[transition-state theory on optB88-vdW//r²SCAN+rVV10] Si(100)-(2×1), with one H on each dimer atom, carrying the product of Si-H* + MoCl5 → Si-MoCl4* + HCl, reaction MoCl4* + H2 → MoHCl3* + HCl, 1.18 nm² cell, gas at 10 Pa (remark: not checked against measurements): log10 of the net rate per site in s⁻¹ at 150 °C, ignoring competing reactions = -8.4, log10 of the net rate per site in s⁻¹ at 250 °C, ignoring competing reactions = -6.3, log10 of the net rate per site in s⁻¹ at 350 °C, ignoring competing reactions = -4.9, log10 of the net rate per site in s⁻¹ at 450 °C, ignoring competing reactions = -3.9
[transition-state theory on rev-vdW-DF2//r²SCAN+rVV10] amorphous Si₂N₂O slab bearing NH₂ (1.7 nm⁻²), OH (3.4 nm⁻²) and NH (3.4 nm⁻²), reaction PH3 → PH2* + H* (with the H going to the surface's N or O, opening one of the surface's Si-N bonds), 1.18 nm² cell, gas at 10 Pa (remark: this method missed its lab check on sticking probabilities; its edge-sharing tetrahedra may be unusually reactive; one patch of a glass that a learned potential made; the product can fall back, so it assumes a further step that takes 1 s; the slab has a lower form): log10 of the net rate per site in s⁻¹ at 150 °C, ignoring competing reactions = -17.9, log10 of the net rate per site in s⁻¹ at 250 °C, ignoring competing reactions = -14.9, log10 of the net rate per site in s⁻¹ at 350 °C, ignoring competing reactions = -14.3, log10 of the net rate per site in s⁻¹ at 450 °C, ignoring competing reactions = -13.9
[DFT-PBEsol] HfO₂ (polar orthorhombic, No. 29) doped with Lu and Nb on 12.5% and 12.5% of the cation sites respectively, stress-free, one quasi-random Hf24Lu4Nb4O64 cell, uniform polarization reversal through the tetragonal structure (remark: the same calculation in r2SCAN+rVV10 missed its lab check; real films switch at far lower fields): homogeneous-switching coercive field from the path's steepest slope, forward = 13.1 MV/cm, Ec (intrinsic, max. path slope, backward) = 14.8 MV/cm
[DFT-PBEsol] Al2Sc (Fd-3m), Al vacancy (remark: the same calculation in r2SCAN missed its lab check on diffusion in compounds): migration barrier = 0.47 eV, activation energy for diffusion (formation + migration), stoichiometric crystal at 300 °C = 1.98 eV
[DFT-HSE06] O interstitial close to the Si(001)/Si₄O₅N₂ interface, 8.1 Å into the Si from interface 1, bonded to 2 Si at charge 0 (remark: one site in one model; shallow levels aren't counted): Fermi-level-independent charge state within the band gap of Si = 0.00 e
[HSE06 (partly with r²SCAN force constants) + T-matrix and Boltzmann transport] wurtzite beryllium monoxide (P6₃mc), As_O defect, charge -1, no free-carrier scattering, 1e20 defects/cm³, averaged over directions (remark: the same calculation in r2SCAN missed its lab check on dopants that give free carriers; the defect's scattering is probably a little low; the change in the bonds probably reaches beyond the atoms calculated): κL (300 K, defect IFC perturbation only) = 190 W m⁻¹ K⁻¹
[PBEsol on r²SCAN+rVV10 geometries] oxygen-deficient Al-doped rutile TiO₂ (2 Ti-site Al and 1 O vacancy in 16 f.u.), lowest arrangement found, (101) film at -2% biaxial strain, space group P1, the ideal rutile cell's axes (remark: not checked against measurements; the rutile cell can't hold a distortion that may lower it; for one orientation of the dopants): mean Born dynamical charge of aluminum in the a direction = 3.93 e, mean aluminum dynamical effective charge along the b axis = 3.90 e, Born effective charge along c averaged over all Al ions = 3.44 e, mean Born dynamical charge of titanium in the a direction = 5.65 e, mean titanium dynamical effective charge along the b axis = 5.58 e, Born effective charge along c averaged over all Ti ions = 7.08 e
[optB88-vdW//rev-vdW-DF2] MoO₂Cl₂* + H* -> MoO₂Cl* + HCl* step on the Si-terminated Mo₃Si(110) slab (remark: this method puts whole depositions too far uphill): ΔE_rxn (species adsorbed separately) = 0.72 eV
[r²SCAN+rVV10] (0001) LaF₃, top La atom (originally bonded to 9 F) carrying 1 DME (DME = 1,2-dimethoxyethane), 1.33 nm² cell: net Bader charge on the La atom = 2.39 e, summed ligand Bader charge = 0.07 e, distance the La atom is displaced outwards = 0.06 Å, minimum La-surface bond length = 2.41 Å, residual coordination number of the La atom to the surface = 9
[r²SCAN+rVV10 on rescaled rev-vdW-DF2 geometries] single Ge impurity on a lattice site in the uppermost plane of the stepped (101̄5) surface of Ru (remark: the same calculation in rev-vdW-DF2 missed its lab check on pure metals): E_f(Ge_Ru) with respect to solid Ge and Ru = -2.26 eV, seg. energy (ref. like site at depth 3.9 Å, negative favors this site) = -2.40 eV
[HSE06 on r²SCAN+rVV10 geometries] Y-doped m-Hf₀.₅Zr₀.₅O₂ (P21/c), 12.5 cat% Y, with 3.12% compensating O vacancies, stress-free, one quasi-random Hf14Zr14Y4O62 cell (remark: not checked against measurements): energy relative to the polar orthorhombic Pca2_1 phase = -39.8 meV per formula unit
[DFT (LDA)] perovskite SrTiO₃ supercell of 4 formula units with 2 Ti replaced by Y and 1 O removed, lowest arrangement found, stress-free, space group Pm, pseudocubic axes a ≤ b ≤ c, single domain at 0 K and fixed strain (remark: the same calculation in r2SCAN+rVV10 missed its lab check; omits the quantum motion that keeps real SrTiO3 non-polar): lowest principal static dielectric constant = 15.9, second-largest principal static dielectric constant = 18.5, largest eigenvalue of the static dielectric tensor = 25.5
[transition-state theory on HSE06-D3(BJ)//r²SCAN+rVV10] non-crystalline HfO₂ with 6.7 surface OH groups per square nanometer, tetrakis(dimethylamido)hafnium adsorbed on a full inhibitor layer of methoxytrimethylsilane (bound by SiMe3(OMe) + H* → SiC3H9* + CH4O; 2.5 per nm²), less one molecule per cell,, 1.19 nm² cell, gas at 10 Pa (remark: not checked against measurements; one patch of a glass that a learned potential made; with estimated vibrations): log10 θ_mol,eq (fractional, non-reactive) at 250 °C = -4.6
[ωB97M-V//ωB97X-D3(BJ)] gaseous PhPO3H2, name: phenylphosphonic acid: cation relaxation energy (E_relaxed − E_neutral geometry) = -0.24 eV
[CCSD(T)//ωB97X-D3(BJ)] C₂H₄⁺ + YCl₃ + 2e⁻ fragmentation channel of gas-phase YCl₃(C₂H₄) under electron impact (remark: not checked against measurements): 0 K thermochemical limit for the reaction = 11.28 eV
[r²SCAN-D4//ωB97X-D3(BJ)] intermediate of the gas-phase ligand exchange Mo(CH2CHCH2)Cp(CO)2 + BH3 → MoHCp(CO)2 + BH2CH2CHCH2, singlet, with both the old and the new bonds (remark: not checked against measurements): enthalpy change from the free reactants at 298 K = -59.7 kJ/mol
[HSE06-D3//r²SCAN+rVV10] atomic N adsorbed on Si0.5Ge0.5(100)-(2×1), with one H on each dimer atom, coverage 0.82 per nm², reacted: NH (with H from the surface, on Si) (remark: not checked against measurements; one random arrangement of the alloy; other products may be lower): adsorption energy of the reacted state relative to the gas-phase molecule (negative if exothermic) = -4.67 eV
[RPBE-D3//r²SCAN+rVV10] HNMe2 adsorbed on α-cristobalite SiO2(101) with 4.9 F per nm², coverage 0.61 per nm², intact (remark: not checked against measurements): adsorption energy (negative if bound) = -0.53 eV
[harmonic transition-state theory on rev-vdW-DF2] Ti(C₂H₅)(CH₃)Cl₂* dissociation to Ti(C₂H₄)(CH₃)Cl₂* + H* on the (110) face of the γ phase of TiAl, Al-terminated (remark: this method missed its lab check on barriers; further bonds break past the saddle): log10 kf(200 °C) in s⁻¹ = 3.3, log10 kf(300 °C) in s⁻¹ = 5.0, log10 kf(400 °C) in s⁻¹ = 6.2, log10(k_rev/s⁻¹) at 300 °C, per site at unit coverages = 4.9
[ωB97X-D3(BJ)] gaseous GeH(OMe)3⁺, doublet, cation of: trimethoxygermane: zero-point energy correction = 3.596 eV
[DFT-r2SCAN] AlAs (F-43m), in shear on (111) along [1-10], other stresses relaxed: strain perpendicular to the slip plane at a shear strain of 21% = 0.0 %, strain perpendicular to the slip plane at a shear strain of 24.5% = -0.2 %, strain perpendicular to the slip plane at a shear strain of 28% = -0.5 %, strain perpendicular to the slip plane at a shear strain of 31.5% = -0.9 %, strain perpendicular to the slip plane at a shear strain of 35% = -1.3 %, strain perpendicular to the slip plane at a shear strain of 38.5% = -1.8 %
[PBE0-D3(BJ)//ωB97X-D3(BJ)] dissociative attachment process e + CFBr → Br⁻ + CF in the gas phase (remark: not checked against measurements): 0 K thermochemical limit for the reaction = -0.50 eV
[rev-vdW-DF2] CH₃CHCH(a) → CH₃CCH(a) + H(a) on the Cu(111) facet (remark: this method missed its lab check): barrier height from the adsorbed reactant to the transition state = 0.88 eV
[PBEsol on r²SCAN geometries] indium monoarsenide (InAs) (F4̄3m), intrinsic SF on (111), with 2×10²⁰ free holes per cm³ (remark: not checked against measurements): fault energy per unit area = 31.5 mJ/m²